Calculated properties

formula; system; functional; remark; base-10 logarithm of the TiN(100)-to-HfO2 uptake rate ratio at 550 °C
clean TiN(100) versus amorphous HfO2 with a surface OH density of 6.7 per nm²; "initial uptake of MoO2Cl2 after the inhibitor pyridine (100 Pa; a layer with a one-molecule gap in each cell wherever it stays), precursor gas at 10 Pa"; transition-state theory on rev-vdW-DF2//r2SCAN+rVV10 (no better than guessing on published processes); "this method missed its lab check on sticking probabilities; first steps on ideal surfaces, not a film's selectivity; one patch of a glass that a learned potential made; this approach missed its lab check on selectivity; uptake on TiN(100) is rough"; 0.4